Calculated properties

Compound, Space group, Case, Functional, Result, measured
KNa2Cu2AgP2, P2/c, -, r2SCAN, enthalpy of formation -0.42 eV atom⁻¹, -
Hf19Os25Ga11, I4, -, r2SCAN, enthalpy of formation -0.61 eV atom⁻¹, -
zinc-blende CdS, F-43m, -, r²SCAN+rVV10, ρ 4.79 g/cm3; energy relative to the most stable decomposition products -393 meV per atom; atomization energy per atom 2.99 eV atom⁻¹, "density 4.82 g/cm³ (cubic); CdS (P63mc): cohesive energy 131.6 kcal/mol, or 2.853 eV per atom"
Cu3Hg4Ga intermetallic, P4/mmm, "(001) surface, slab: large", "learned potential, on a structure that it relaxed and DFT didn't", "MLIP adsorption energy of O (MLIP-relaxed structure, no DFT relaxation) 1.95 eV; OOH adsorption energy from a machine learning potential (structure relaxed with that potential, not DFT) 4.23 eV; machine-learning force field (MLFF) ΔE_ads(O) − ΔE_ads(OOH) after MLFF relaxation with no DFT refinement -2.29 eV", -